When Sc4Nb2In3C3 (C2/c, no. 15) is calculated with DFT (r2SCAN), the In 5p PDOS per atom integrated over occupied states is 2.3, the barycentre of the filled part of the In 5p band referenced to the Fermi energy is -2.32 eV, the C 2p PDOS per atom integrated over occupied states is 3.3 and the barycentre of the filled part of the C 2p band referenced to the Fermi energy is -3.09 eV.

When Sr2PtIrO6 (C2/m, no. 12) is calculated with DFT (r2SCAN), the net spin moment is 0.00 Bohr magnetons per atom.

When La8CuMn7O24 (Pm-3m) is calculated with r²SCAN+U, the spontaneous magnetization is 0.64 T and the spin polarisation at the Fermi level is 100 %.

When Ba3In2TeO9 (P-3m1, no. 164) is calculated with hybrid DFT (HSE06), the calculated E_gap is 1.80 eV.

When Li3AuO3 (P4_2/mnm, no. 136) is calculated with hybrid DFT (HSE06), the calculated E_gap is 3.60 eV.

When TbCuW2O8 (P-1, no. 2) is calculated with DFT (r2SCAN), the nearest-neighbour W–O distance is 1.75 Å, the nearest-neighbour Cu–O distance is 1.94 Å and the nearest-neighbour Tb–O distance is 2.26 Å.

We ran DFT (r2SCAN) on Ba2LaPd (P4/nmm) and found that its mean Bader effective charge QB of Ba is 0.20 e, its mean Bader effective charge QB of La is 1.27 e and its mean Bader effective charge QB of Pd is -1.66 e.

We ran r²SCAN+rVV10 on In2(N2H6)F8·2H2O (P-1, no. 2) and found that its N 2p PDOS per atom integrated over occupied states is 3.7, its mean energy of the filled nitrogen 2p states measured from the valence band edge is -6.04 eV, its H 1s PDOS per atom integrated over occupied states is 0.4, its mean energy of the filled hydrogen 1s states measured from the valence band edge is -5.78 eV, its In 5s PDOS per atom integrated over occupied states is 0.4 and its mean energy of the filled indium 5s states measured from the valence band edge is -4.15 eV.

When Mg3NiAl3Ge2 (P-62m) is calculated with DFT (r2SCAN), the ⟨ε2^inter⟩ (800–2500 nm) is 18.

When BaCaCuTe3 (Cmcm, no. 63) is calculated with r²SCAN+rVV10, the real permittivity ε′ at 633 nm is 4.0 and the imaginary part of the dielectric constant at a wavelength of 633 nm is 0.55.

When SrPt2GaSi (P4/nmm) is calculated with DFT (r2SCAN), the size of the Ga NMR quadrupolar coupling CQ is 15.7 MHz, the max. NQR freq. (Ga) is 7.87 MHz, the zz component of the Si electric-field-gradient tensor in its principal axis system is -2.74 ×10²¹ V/m² and the asymmetry parameter of the electric field gradient at Si is 0.00.

When Li6CdTl5 (Immm) is calculated with DFT (r2SCAN), the atomic volume is 20.0 Å³ per atom.

When Ag2CuZnF6 (P21/c) is calculated with DFT (r2SCAN), the band gap pressure coefficient is -42.2 meV/GPa, the calculated dE_g/d ln V is 3.36 eV, the calculated hydrostatic deformation potential of the lowest direct gap (dE/d ln V) is 2.97 eV, the volume dependence of the magnetic moment, ∂ln m/∂ln V is 0.10 and the bulk modulus is 79.6 GPa.

We ran r²SCAN + SOC on C11H17NO3 (P1) and found that its magnitude of the valence-band spin splitting is 0.00 meV and its spin-splitting energy ΔE (CB) is 0.00 meV.

When NiPt3Ga (Cmcm, no. 63) is calculated with DFT (r2SCAN), the density of states at the Fermi level with spin-orbit coupling is 0.59 per eV per atom.

We ran DFT (r2SCAN) on Ti3VPt12 (P4/mmm) and found that its nearest-neighbour Ti–Pt distance is 2.73 Å, its closest Pt–Pt contact distance is 2.76 Å and its nearest-neighbour V–Pt distance is 2.77 Å.

When Ta2PtAl (P4mm, no. 99) is calculated with DFT (r2SCAN), the ε2^inter(3 eV) is 15 and the ε2^inter(5 eV) is 12.

When manganese sulfite (MnSO3) (P2_1/c, no. 14) is calculated with r²SCAN+U, the electron effective mass is 7.20 m_e.

We ran r²SCAN+rVV10 on Li2NpBr6 (P-31c, no. 163) and found that its electron density-of-states effective mass is 24 m_e, its Nc at room temperature is 2.9e+21 cm⁻³, its spacing of the two lowest conduction bands in the spin channel of the CBM is 0.00 eV, its hole mass is 20 m_e, its valence band DOS mass is 13 m_e and its effective valence band density of states (300 K) is 1.2e+21 cm⁻³.

When Fe4NiPt (Pmmm, no. 47) is calculated with DFT (r2SCAN), the plasma frequency is 6.07 eV, the Fermi-surface rms average of vF is 5.57 ×10⁵ m/s, the ρ0λ product is 10.1 ×10⁻¹⁶ Ω m², the lowest plasma frequency ωp is 5.67 eV, the max. plasma freq. is 6.37 eV and the electrical resistivity times electron mean free path (ρ·λ) for transport along the best axis is 8.34 ×10⁻¹⁶ Ω m².

We ran DFT (r2SCAN) on Sc6MgRu5 (Immm, no. 71) and found that its Sc 3d contribution to N(EF) in states per eV per Sc atom is 0.52 and its Ru 4d contribution to N(EF) in states per eV per Ru atom is 0.36.

We ran r²SCAN shifted to the HSE06 gap on La7Ta3W4O30 (P-1, no. 2) and found that its photon energy hν at the 1 per micron onset of direct absorption is 4.96 eV, its calculated E_onset − Eg is 0.04 eV, its photon energy hν at the 10 per micron onset of direct absorption is 5.34 eV, its α_dir(589 nm) is 0.00 per μm and its limiting efficiency of a 0.5-micrometre-thick solar cell based on the direct absorption spectrum is 0.0 %.

When americium oxychloride (AmOCl) (P4/nmm, no. 129) is calculated with DFT (r2SCAN), the spontaneous magnetization is 1.28 T and the spin polarisation at the Fermi level is 100 %.

We ran DFT (r2SCAN) on YCo2GeB (I4mm, no. 107) and found that its heat of formation is -0.47 eV/atom.

We ran DFT (r2SCAN) on MgPd6Te (P4/mmm, no. 123) and found that its calculated SOC-corrected band gap is 0.00 eV.

When Cs3Ce2TbS6 (C2/m) is calculated with r²SCAN+rVV10, the electron effective mass me* at 6° from the (001) normal is 0.63 m_e and the electron mass transverse to that direction is 0.58 m_e.

When thallium(I) borohydride (TlBH4) (F-43m, no. 216) is calculated with r²SCAN shifted to the HSE06 gap, the photon energy hν at the 10 per micron onset of direct absorption is 5.14 eV, the α_dir(589 nm) is 0.00 per μm and the limiting efficiency of a 0.5-micrometre-thick solar cell based on the direct absorption spectrum is 0.0 %.

We ran DFT (r2SCAN) on SrMgPd2In4 (Amm2) and found that its reflectance at 450 nm is 57 %, its reflectance at 550 nm is 61 %, its reflectance at 633 nm is 62 % and its reflectance at 650 nm is 63 %.

When FeCo2Zn (P4/mmm, no. 123) is calculated with DFT (r2SCAN), the CIELAB lightness L* is 82, the CIE a* is 1, the b* (CIELAB color) is -5 and the C*ab is 5.

We ran DFT (r2SCAN) on CuGa5 (I4/mcm, no. 140) and found that its ε2^inter(0.5 eV) is 167, its ε2^inter(0.75 eV) is 118, its ε2^inter(1 eV) is 101, its ε2^inter(1.25 eV) is 76, its ε2^inter(1.5 eV) is 66 and its ε2^inter(2 eV) is 36.

When Zr4CoCu (P4/mcc) is calculated with DFT (r2SCAN), the bulk modulus B0 is 113 GPa.

We ran r²SCAN+U+rVV10 on Ra2CuCl6 (P21/c) and found that its hull distance is 12 meV atom⁻¹, its D_calc is 4.66 g/cm^3 and its formation enthalpy with spin-orbit coupling is -2.167 eV/atom.